Computed values

In₅PAsSb₃ (No. 44), neutral Sb vacancy defect (site 1 of 3), 30-atom cell, from the pure elements; DFT (LDA) (remark: doubtful: it includes the strain energy of another functional's geometry); formation energy E_f 2.5 eV
CaAu₆Ga₂ (No. 162), neutral Ga vacancy defect, 27-atom cell, from the pure elements; DFT-r2SCAN; formation energy E_f 0.9 eV
TaIrRh (No. 194), neutral Ir vacancy defect, 36-atom cell, from the pure elements; PET-OMat-S (machine-learned potential); formation energy E_f 2.9 eV
Sc₈Si₃Te₄Se (No. 166), neutral Sc vacancy defect (next to 1 Se, 2 Si and 3 Te), 32-atom cell, from the pure elements; PET-OMAD-S (machine-learned potential); formation energy E_f 3.3 eV
AgBO2 (C2/m), neutral Ag interstitial, 32-atom cell, from the pure elements; MACE-MPA-0+D3(BJ) (machine-learned potential); formation energy E_f 1.6 eV
Sc₂Mn₂CSi₂ (No. 139), neutral Sc interstitial, 35-atom cell, from the pure elements; SOGGA11 (remark: doubtful: it includes the strain energy of another functional's geometry); formation energy E_f 5.0 eV
ZnIn2TiO6 (R3), neutral O vacancy (3-fold site), 40-atom cell, from the pure elements; DFT-HSE06; formation energy E_f 4.6 eV
SnSiO₃ (No. 148), neutral Sn interstitial, 30-atom cell, from the pure elements; DFT-r2SCAN; formation energy E_f 2.6 eV
Ti₄C₂AsP (No. 187), neutral C on the As site, 32-atom cell, from the pure elements; r2SCAN+D3(BJ); formation energy E_f 2.9 eV
SrCaPb₂Te₄ (No. 10), neutral Te vacancy defect (next to 1 Ca, 3 Pb and 2 Sr), 32-atom cell, from the pure elements; DFT-PBEsol; formation energy E_f 2.7 eV
MgRu₂Sn₂ (No. 127), neutral Mg on the Ru site, 30-atom cell, from the pure elements; DFT-PBEsol; formation energy E_f 0.9 eV
Sc₄Ru₂GaSn (No. 166), neutral Sc on the Ga site, 32-atom cell, from the pure elements; PET-OMAD-S (machine-learned potential); formation energy E_f 1.7 eV
ScNi2Au (P4/mmm), neutral Sc-on-Ni antisite, 32-atom cell, from the pure elements; r2SCAN+rVV10; formation energy E_f 1.1 eV
Cd₅HgTe₆ (No. 1), neutral Hg on the Te site (site 1 of 6), 24-atom cell, from the pure elements; DFT-r2SCAN; formation energy E_f 2.8 eV
CaRh₆As₄ (No. 187), neutral Rh vacancy defect (4-fold site), 33-atom cell, from the pure elements; DFT-HSE06 (remark: doubtful: it includes the strain energy of another functional's geometry); formation energy E_f 1.4 eV
La₂PtSi₂ (No. 12), neutral Si vacancy defect (9-fold site), 30-atom cell, from the pure elements; DFT-PBEsol; formation energy E_f 2.4 eV
Sr₃La₄O₉ (No. 146), neutral O vacancy defect (site 2 of 3), 32-atom cell, from the pure elements; MACE-MPA-0 (machine-learned potential); formation energy E_f 5.5 eV
CuCdAlS₃ (No. 8), neutral S vacancy defect (next to 1 Al, 2 Cd and 1 Cu), 36-atom cell, from the pure elements; DFT-r2SCAN; formation energy E_f 2.9 eV
Zr₂TaMoC₄ (No. 1), neutral H interstitial, 32-atom cell, from the pure elements; DFT-r2SCAN; formation energy E_f 0.9 eV
FeCoGaSi (No. 216), neutral Ga vacancy defect, 32-atom cell, from the pure elements; MS1 (remark: doubtful: it includes the strain energy of another functional's geometry); formation energy E_f 0.4 eV
TiAgCu₄ (No. 216), neutral Ti vacancy defect, 24-atom cell, from the pure elements; DFT-HSE06 (remark: doubtful: it includes the strain energy of another functional's geometry); formation energy E_f 1.6 eV
Au₄Ag (No. 139), neutral Ag on the Au site (next to 4 Ag and 8 Au), 25-atom cell, Ag-rich; OFR2 (remark: doubtful: it includes the strain energy of another functional's geometry); formation energy E_f -0.1 eV
Au₃Cu₄InSn₈ (No. 156), neutral Cu vacancy defect (site 2 of 4), 48-atom cell, from the pure elements; DFT-PBEsol; formation energy E_f 0.3 eV
MgMnBi₂S₄Cl₂ (No. 12), neutral Cl vacancy defect, 30-atom cell, from the pure elements; DFT-r2SCAN (remark: not the ground state); formation energy E_f 3.7 eV
Sr₃Al₂SnO₉ (No. 164), neutral O interstitial, 45-atom cell, from the pure elements; DFT-r2SCAN; formation energy E_f 1.9 eV
Au4GaSnSb2 (I4/mmm), neutral Sb-on-Au antisite (next to 1 Ga, 4 Sb and 1 Sn), 32-atom cell, from the pure elements; DFT-PBEsol (remark: doubtful); formation energy E_f 0.2 eV
Ag2HgBr4 (I-42m), neutral Br-on-Hg antisite, 35-atom cell, from the pure elements; DFT-r2SCAN; formation energy E_f 2.0 eV
LaCu₂GaSn (No. 129), neutral Ga on the Sn site, 30-atom cell, from the pure elements; SOGGA11 (remark: doubtful: it includes the strain energy of another functional's geometry); formation energy E_f 0.2 eV
CsK₂YbP₂O₈ (No. 164), neutral K vacancy defect, 28-atom cell, from the pure elements; DFT-PBEsol (remark: doubtful: the result may have an error that comes from the set-up or the analysis); formation energy E_f 4.7 eV
Li2ThTl2S4 (C2/m), neutral Tl interstitial, 36-atom cell, from the pure elements; DFT-r2SCAN; formation energy E_f 1.6 eV
In2BiSbTe4 (P2/m), neutral Sb vacancy, 32-atom cell, from the pure elements; DFT-HSE06 (remark: doubtful: it includes the strain energy of another functional's geometry); formation energy E_f 0.1 eV
Ca₂PtAl₃ (No. 194), neutral Pt vacancy defect, 36-atom cell, from the pure elements; DFT-PBEsol; formation energy E_f 4.2 eV